| compound | symmetry | method | E_coh (AFQMC) [eV per atom] | correlation share of E_coh [%] |
|---|---|---|---|---|
| vacancy-ordered double perovskite Cs2TeCl6 | Fm-3m | AFQMC on cohesion (with the RPA's size correction) | 2.85 | 45.7 |
| RbInBr2 | R-3m | AFQMC on cohesion (with the RPA's size correction) | 2.94 | 34 |
| SrZn2N2 | P-3m1 | AFQMC on cohesion (with the RPA's size correction) | 3.26 | 60 |
| MgGa2SnN4 | I-42m | AFQMC on cohesion (with the RPA's size correction) | 4.34 | 48.6 |